First-principles data

Q: What does DFT (PBEsol) give for tetragonal Pt2CuZn (space group I4/mmm)?
A: The formation energy per atom is -0.4 eV/atom.

Task: estimate the DFT (PBEsol) result for TiRuNi3Co3 (space group Amm2) (on the lattice of TiRuNi3Al3).
Answer: density of states within about 0.2 eV of the Fermi energy 1.426 states/eV per atom, spin polarization near E_F -65.40 % and maximum atom-resolved spin moment 1.662 μB

Q: What does PBEsol+SOC give for MnC4N6 (space group P42/mnm) (remark: not the ground state)?
A: The calculated electronic band gap is 1.1 eV.

Task: estimate the LDA (VWN) result for rhombohedral LuClAt2 (space group R3m).
Answer: calculated electronic band gap 1.7 eV

Task: estimate the r2SCAN meta-GGA result for tetragonal ordered PbSe0.75Te0.25 (space group P4mm).
Answer: conduction-band effective mass 0.18 m0

Task: estimate the rVV10 result for rhombohedral MnGeF4 (space group R-3m) (remark: doubtful).
Answer: hole effective mass (harmonic mean over directions) 3.543 m0

Q: What does r2SCAN meta-GGA give for Pb5SSe4 (space group Immm) (remark: doubtful)?
A: The conduction-band effective mass is 0.16 m0.

Task: estimate the SevenNet-l3i5 (machine-learned potential) result for Ni4Ag (space group I4/m).
Answer: formation energy per atom 0.2 eV/atom

Q: What does r2SCAN+D3(BJ) give for trigonal TiSn2NbSe8 (space group P3m1) (-1% biaxial strain in the (0001) plane)?
A: The V/N is 24 Å³ per atom.

Q: What does DFT (PBEsol) give for trigonal ordered MnS0.75Se0.25 (space group P3m1) (on the lattice of Cd4S3Se)?
A: The mean distance to the closest neighbouring atom is 2.536 angstrom and the mean Mn-site bond distance (CN = 4) is 2.556 angstrom.

Task: estimate the r2SCAN meta-GGA result for SnPbSSe (space group P2/m).
Answer: V/N 27 Å³ per atom

Q: What does PET-OMat-S (machine-learned potential) give for rhombohedral In6MoO12 (space group R-3)?
A: The G_H is 59.42 GPa, the Young's modulus (Voigt–Reuss–Hill average) is 157.0 GPa, the second-order elastic constant C11 is 213.9 GPa, the second-order elastic constant C12 is 105.8 GPa, the second-order elastic constant C13 is 108.8 GPa and the second-order elastic constant C33 is 245.2 GPa.